Simulation summary

* gas-phase dissociative ionization e⁻ + W(vinyl)Cl5 → W(vinyl)Cl4⁺ + Cl + 2 e⁻: ωB97M-V//ωB97X-D3(BJ) (remark: not checked against measurements) thermochemical threshold energy at 0 K 10.02 eV
* Mo(O)H⁺ + H + 2e⁻ channel in electron ionization of gaseous Mo(O)H₂: CCSD(T)//ωB97X-D3(BJ) (remark: not checked against measurements; some of this molecule's thresholds have a large triples correction) thermochemical threshold energy at 0 K 10.80 eV
* gas-phase ion-pair formation e⁻ + RhCp2 → RhCp⁺ + Cp⁻ + e⁻: r2SCAN-D4//ωB97X-D3(BJ) (remark: not checked against measurements) thermochemical threshold energy at 0 K 8.64 eV
* gas-phase dissociative electron attachment e⁻ + MoO2EtCl → MoO2Et⁻ (rearranged) + Cl: ωB97M-V//ωB97X-D3(BJ) (remark: not checked against measurements) thermochemical threshold energy at 0 K 1.49 eV
* dissociative electron attachment to gas-phase Mo(C₆H₆)(CO) producing Mo(CO)⁻ and C₆H₆: r2SCAN-D4//ωB97X-D3(BJ) (remark: not checked against measurements; the double hybrid and the other functionals disagree; a ground state's spin is unsure) thermochemical threshold energy at 0 K 1.72 eV
* gas-phase dissociative ionization e⁻ + Hf(NMe2)(OH) → Hf(OH)⁺ + NMe2 + 2 e⁻: B2GP-PLYP-D3(BJ)//ωB97X-D3(BJ) (remark: not checked against measurements) thermochemical threshold energy at 0 K 10.48 eV
* the gas-phase dissociative electron attachment e⁻ + AlCl(OiPr) → AlCl + OiPr⁻: ωB97M-V//ωB97X-D3(BJ) (remark: not checked against measurements) thermochemical threshold energy at 0 K 0.93 eV
* the gas-phase dissociative ionization e⁻ + InCl3(CO) → InCl2(CO)⁺ + Cl + 2 e⁻: ωB97M-V//ωB97X-D3(BJ) (remark: not checked against measurements) thermochemical threshold energy at 0 K 11.46 eV
* gas-phase dissociative electron attachment e⁻ + Ta(O)Me3 → TaMe3 + O⁻: B2GP-PLYP-D3(BJ)//ωB97X-D3(BJ) (remark: not checked against measurements; a ground state's spin is unsure) thermochemical threshold energy at 0 K 7.46 eV
* gas-phase dissociative ionization e⁻ + GaH3(py) → GaH3 + pyridine⁺ + 2 e⁻, py: pyridine: ωB97M-V//ωB97X-D3(BJ) (remark: not checked against measurements) thermochemical threshold energy at 0 K 10.04 eV
* gas-phase ion-pair formation e⁻ + CuCp(C2H4) → Cu(C2H4)⁺ + Cp⁻ + e⁻: r2SCAN-D4//ωB97X-D3(BJ) (remark: not checked against measurements) thermochemical threshold energy at 0 K 8.39 eV
* the gas-phase ion-pair formation e⁻ + SiF3(NMe2) → SiF2(NMe2)⁺ + F⁻ + e⁻: ωB97M-V//ωB97X-D3(BJ) (remark: not checked against measurements) thermochemical threshold energy at 0 K 10.67 eV
* the gas-phase ion-pair formation e⁻ + Si2 → Si⁺ + Si⁻ + e⁻, parent molecule: disilicon: B2GP-PLYP-D3(BJ)//ωB97X-D3(BJ) (remark: not checked against measurements) thermochemical threshold energy at 0 K 9.95 eV
* gas-phase dissociative electron attachment e⁻ + PCl2(NHMe) → PCl2 + NHMe⁻: ωB97M-V//ωB97X-D3(BJ) (remark: not checked against measurements) thermochemical threshold energy at 0 K 2.97 eV
* the gas-phase dissociative electron attachment e⁻ + Ti(SiH3)Cl3 → Ti(SiH3)Cl2 + Cl⁻: PBE0-D3(BJ)//ωB97X-D3(BJ) (remark: not checked against measurements) thermochemical threshold energy at 0 K 0.71 eV
* the gas-phase dissociative ionization e⁻ + n-C6H14 → nPr⁺ (rearranged) + nPr + 2 e⁻, parent molecule: hexane: PBE0-D3(BJ)//ωB97X-D3(BJ) thermochemical threshold energy at 0 K 10.79 eV
* the gas-phase dissociative electron attachment e⁻ + InMe(SiMe3) → In(SiMe3)⁻ + CH3: B2GP-PLYP-D3(BJ)//ωB97X-D3(BJ) (remark: not checked against measurements) thermochemical threshold energy at 0 K 0.77 eV
* the gas-phase dissociative ionization e⁻ + Ta(NEtMe)3 → Ta(NEtMe)2 + NEtMe⁺ (rearranged) + 2 e⁻: PBE0-D3(BJ)//ωB97X-D3(BJ) (remark: not checked against measurements) thermochemical threshold energy at 0 K 8.81 eV
* gas-phase dissociative ionization e⁻ + SnH2(iPr) → SnH(iPr) + H⁺ + 2 e⁻: B2GP-PLYP-D3(BJ)//ωB97X-D3(BJ) (remark: not checked against measurements) thermochemical threshold energy at 0 K 15.50 eV
* gas-phase DEA reaction MnCl(CO)₂ + e⁻ → Mn(CO)₂ + Cl⁻: ωB97M-V//ωB97X-D3(BJ) (remark: not checked against measurements) thermochemical threshold energy at 0 K 0.93 eV
* the gas-phase dissociative ionization e⁻ + InH3(PH3) → InH3⁺ (as loosely held pieces) + PH3 + 2 e⁻: B2GP-PLYP-D3(BJ)//ωB97X-D3(BJ) (remark: not checked against measurements) thermochemical threshold energy at 0 K 9.93 eV
* the gas-phase dissociative ionization e⁻ + RuCpH(CO) → RuH(CO) + Cp⁺ + 2 e⁻: B2GP-PLYP-D3(BJ)//ωB97X-D3(BJ) (remark: not checked against measurements) thermochemical threshold energy at 0 K 12.22 eV
* gas-phase dissociative ionization e⁻ + SiMe2(OEt)2 → SiMe(OEt)2 + CH3⁺ + 2 e⁻: PBE0-D3(BJ)//ωB97X-D3(BJ) (remark: not checked against measurements) thermochemical threshold energy at 0 K 13.89 eV
* the gas-phase dissociative electron attachment e⁻ + TiCpF2 → TiCpF⁻ + F: B2GP-PLYP-D3(BJ)//ωB97X-D3(BJ) (remark: not checked against measurements; a ground state's spin is unsure) thermochemical threshold energy at 0 K 5.83 eV
* gas-phase DEA reaction CuF(OH) + e⁻ → Cu(OH) + F⁻: CCSD(T)//ωB97X-D3(BJ) (remark: not checked against measurements) thermochemical threshold energy at 0 K 0.46 eV
* gas-phase dissociative electron attachment e⁻ + SiF3(NEt2) → SiF2(NEt2)⁻ + F: PBE0-D3(BJ)//ωB97X-D3(BJ) (remark: not checked against measurements) thermochemical threshold energy at 0 K 5.06 eV
* the gas-phase dissociative ionization e⁻ + Ti(OiPr) → Ti + OiPr⁺ (rearranged) + 2 e⁻: r2SCAN-D4//ωB97X-D3(BJ) (remark: not checked against measurements; a ground state's spin is unsure) thermochemical threshold energy at 0 K 10.31 eV
* FeI(CO)₂⁺ + I + 2e⁻ channel in electron ionization of gaseous FeI₂(CO)₂: r2SCAN-D4//ωB97X-D3(BJ) (remark: not checked against measurements; a ground state's spin is unsure) thermochemical threshold energy at 0 K 10.03 eV
* gas-phase dissociative electron attachment e⁻ + Zn(OH)(iPr-amd) → Zn(iPr-amd)⁻ + OH, iPr-amd: N,N'-diisopropylacetamidinato: r2SCAN-D4//ωB97X-D3(BJ) (remark: not checked against measurements) thermochemical threshold energy at 0 K 3.22 eV
* dissociative attachment process e + BaF₂ → F + BaF⁻ in the gas phase: PBE0-D3(BJ)//ωB97X-D3(BJ) (remark: not checked against measurements) thermochemical threshold energy at 0 K 5.15 eV
* gas-phase dissociative ionization e⁻ + AlMe(NH3) → AlMe + NH3⁺ + 2 e⁻: B2GP-PLYP-D3(BJ)//ωB97X-D3(BJ) (remark: not checked against measurements) thermochemical threshold energy at 0 K 10.45 eV
* the gas-phase dissociative ionization e⁻ + SiH2(vinyl) → SiH(vinyl)⁺ + H + 2 e⁻: B2GP-PLYP-D3(BJ)//ωB97X-D3(BJ) (remark: not checked against measurements) thermochemical threshold energy at 0 K 10.89 eV